Simulation summary

Calculations on a Mg_{i} center in monoclinic zirconium(IV) oxide (P2_1/c) with r2SCAN with HSE06 band edges (remark: further charges may be stable) yield a number of unpaired spins in charge state +2 of 0.00 and a number of unpaired spins in charge state +1 of 1.
With r2SCAN with HSE06 band edges, we obtain for Co on Hf's site in HfV2O7 (Pa-3) (remark: further charges may be stable) a number of unpaired spins in charge state +2 of 3, a number of unpaired spins in charge state +1 of 2, a number of unpaired spins in charge state -1 of 0.00 and a number of unpaired spins in charge state -2 of 3.
With r2SCAN with HSE06 band edges, we obtain for a Cl_{O} center in GeSi3O8 (P3_221) (6c lattice site at (0.06, 0.85, 0.56) in reduced coordinates) a number of unpaired spins in charge state +1 of 0.00, a number of unpaired spins in charge state 0 of 1 and a number of unpaired spins in charge state -1 of 0.00.
With r2SCAN+rVV10 with HSE06 band edges, we obtain for a Vac_{Li} center in Li2Ba2SbAs (P-6m2) (1a site at (0, 0, 0)) (remark: further charges may be stable) a number of unpaired spins in charge state 0 of 1 and a number of unpaired spins in charge state -1 of 0.00.
Calculations on Li on Zn's site in Y2ZnS4 (Pnma) with r2SCAN with HSE06 band edges (remark: further charges may be stable) yield a number of unpaired spins in charge state 0 of 1 and a number of unpaired spins in charge state -1 of 0.00.
Calculations on a F_{O} center in beta-divanadium pentoxide (Wyckoff position 2e at (0.68, 0.25, 0.0)) with r2SCAN+rVV10 with HSE06 band edges (remark: further charges may be stable) yield a number of unpaired spins in charge state +1 of 0.00 and a number of unpaired spins in charge state 0 of 1.
Calculations on a F_{O} center in α-molybdic anhydride (Pnma) (4c lattice site at (0.09, 0.25, 0.52) in reduced coordinates) with r2SCAN+rVV10 with HSE06 band edges (remark: further charges may be stable) yield a number of unpaired spins in charge state +1 of 0.00 and a number of unpaired spins in charge state 0 of 1.
Calculations on a B_{Sn} center in Ba2Sn (Pnma) with r2SCAN with HSE06 band edges yield a number of unpaired spins in charge state +2 of 1, a number of unpaired spins in charge state +1 of 2 and a number of unpaired spins in charge state -1 of 0.00.